- β-Si<sub>3</sub>N<sub>4</sub>(0001) with surface densities of 6.0 nm⁻² for NH<sub>2</sub> and 6.0 nm⁻² for NH, band of the scissor of NH2 bonded to Si (2 modes per cell) at the reacting site after the step N-H* + RuCp2 → N-Ru(C5H5)* + CpH, 1.5 nm² supercell: rev-vdW-DF2 (remark: such values missed their lab check in r2SCAN+rVV10; the product may have lower forms) intensity-weighted harmonic frequency ΣI_iω_i/ΣI_i 1453 cm⁻¹
- amorphous In-Ga-Zn oxide (In:Ga:Zn = 3:1:2), Ga atom (bonded to 4 O; 3.36 Å from the defect) at an O vacancy holding two H (charge +2; as one H on metal and a hydroxyl; the missing O was bonded to 4 In; nearest metals In at 2.1 Å, In at 2.3 Å, In at 2.3 Å, In at 2.6 Å and Ga at 3.5 Å): r2SCAN (remark: not checked against measurements; a learned potential made the glass; without the cell's charged background, about 0.2 eV higher per unit of positive charge; with the core hole its sign may differ) Ga 1s BE shift (initial state only) vs. mean Ga BE of the defect-free film -0.16 eV, initial-state contribution to the Ga 1s binding energy shift, referenced to the same atom with no defect present -0.17 eV
- metathesis reaction HfH<sub>3</sub>I + SiH<sub>4</sub> → HfH<sub>4</sub> + SiH<sub>3</sub>I in the gas phase: collision-limit rate theory on CCSD(T)//ωB97X-D3(BJ) (remark: not checked against measurements; no saddle was found, and the real rate may be far lower) decadic logarithm of an upper limit on the reaction rate constant in cm³ per molecule per second at 100 °C in the high-pressure limit -28.6, decadic logarithm of an upper limit on the reaction rate constant in cm³ per molecule per second at 200 °C in the high-pressure limit -24.6, decadic logarithm of an upper limit on the reaction rate constant in cm³ per molecule per second at 300 °C in the high-pressure limit -21.9, decadic logarithm of an upper limit on the reaction rate constant in cm³ per molecule per second at 400 °C in the high-pressure limit -20.0
- OH* → H* + O* on Si-terminated Mo<sub>3</sub>Si(110) with 17.7 Si/nm² preadsorbed, 1.35 nm² surface supercell: harmonic transition-state theory on rev-vdW-DF2 (remark: this method missed its lab check on clean surfaces' barriers; the surface itself rearranges; the layer rearranges into a lower form than its reference; the search may have missed a lower arrangement of the layer; the barrier may be too low, as DFT didn't follow the whole path) lg(k<sub>rev</sub>/s⁻¹) at 300 °C, site-normalised, unit coverages -0.5
- amine-functionalized monoclinic HfO<sub>2</sub>(001) bearing 3.8 bridging NH<sub>2</sub> and 3.8 bridging OH groups per square nanometer, C atom (bonded to O, and to Hf of the surface) of intact adsorbed CO, surface concentration Γ = 0.95 nm⁻²: r²SCAN+rVV10 (remark: the surface is metastable, as it has a lower form) bond distance R(C–O) 1.13 angstrom, length of the C-Hf bond to the substrate 2.50 angstrom, height z (z = 0 at the top heavy atom of the adsorbate-free surface) 1.0 angstrom
- Pt(PF3)4 adsorbed on Pt(111): rev-vdW-DF2 (remark: this method missed its lab check) binding energy to the surface (negative if bound) -0.57 eV, reaction energy to form it from solid platinum and gaseous HF, PH<sub>3</sub> and H<sub>2</sub> -7.83 eV
- amorphous In-Zn oxide (In:Zn = 2:1), O atom (neighbours Zn at 1.98 Å (which has 4 O), In at 2.09 Å (4 O), In at 2.18 Å (6 O), In at 2.23 Å (6 O); 3.18 Å from the defect) at an O vacancy holding one H (charge +1; as H on metal; the missing O was bonded to 3 In and 1 Zn; nearest metals In at 2.1 Å, Zn at 2.4 Å, In at 2.6 Å, In at 2.7 Å and In at 3.0 Å): r2SCAN (remark: such values missed their lab check; a learned potential made the glass; includes a lasting rearrangement of the glass) ¹⁷O C_Q -3.04 MHz, EFG asymmetry parameter η 0.15
- Ru(0001) covered by a quarter monolayer of hcp-hollow O in a (2×2) structure, band of the umbrella of CH3 bonded to Al and Ru (one mode per cell) at the reacting site after the step AlMe3 → AlMe2* + Me*, 1.0 nm² supercell: PBEsol (remark: not checked against measurements; the product may have lower forms) integrated IR absorption intensity per cell, polarised along the surface normal 4.9 km/mol
- a-HfO<sub>2</sub>/a-In<sub>3</sub>GaZn<sub>2</sub>O<sub>8</sub> stack, Hf atom (bonded to 6 O at 1.98 to 2.28 Å; 3.0 Å from the defect's centre; 1.7 Å into the amorphous HfO2 from the interface) at N on O's site with added H (charge +6; 1.2 Å into the amorphous In3GaZn2O8 from the interface) in a stack: PBEsol ΔSCF on HSE06 geometries (remark: atoms' shifts narrowly missed their lab check; one small model of the interface; includes a wider rearrangement of the stack; atoms move off their sites; the frozen core made Hf's shifts 21% too large in test molecules) Hf 4f CLS vs. the same atom with the defect absent 1.32 eV, Hf 4f initial-state shift referenced to the same atom without the defect 1.31 eV, final-state contribution to the Hf 4f core-level shift relative to the same atom without the defect 0.01 eV
- tetragonal SrTiO3 (space group I4/mcm), Cd on Ti's site, net spin 1 μB at charge -1 and 0 μB at charge -2: DD-r²SCAN (remark: one charge is never the lowest (negative U); depends on the cell's size; may include a distortion of the host itself; such values missed their lab check) vertical emission energy for radiative capture of an electron by the defect in charge state -1 1.55 eV, vertical photoionization energy for hole emission from charge state -1 2.20 eV
- CHOH adsorbed on Rh(111) precovered with 1.9 acac per nm², 1.57 nm² cell, acac: acetylacetonate: r²SCAN+rVV10//rev-vdW-DF2 (remark: the same calculation in rev-vdW-DF2 missed its lab check on clean surfaces; the slab's lower magnetic state isn't used) E<sub>form</sub> (ref. CH<sub>4</sub>(g), H<sub>2</sub>O(g), H<sub>2</sub>(g)) 1.14 eV
- amorphous oxide of In and Zn in the atomic ratio 1:5, O atom (neighbours Zn at 1.92 Å (which has 4 O), Zn at 1.95 Å (3 O), Zn at 2.04 Å (4 O), Zn at 2.08 Å (4 O); 3.32 Å from the defect) at an O vacancy (charge 0; the missing O was bonded to 1 In and 3 Zn; nearest metals Zn at 1.7 Å, In at 1.8 Å, Zn at 2.1 Å, Zn at 2.2 Å and Zn at 3.2 Å), smeared by 1 eV, energy axis anchored to the peak position measured for ZnO: LAK with a full core hole on r²SCAN geometries (remark: such values missed their lab check; a learned potential made the glass; includes a lasting rearrangement of the glass) O K-edge XANES onset energy at σ = 0.25 Mb 531.58 eV, spectral centroid E<sub>c</sub> of the oxygen K-edge absorption in the range 528 to 548 eV 538.47 eV, O K-edge XANES peak energy (peak 1 of 3) 532.7 eV, absorption peak position E<sub>peak</sub> at the O K edge (peak 2 of 3) 536.0 eV, energy position of peak 3 of 3 in the O K-edge absorption spectrum 542.9 eV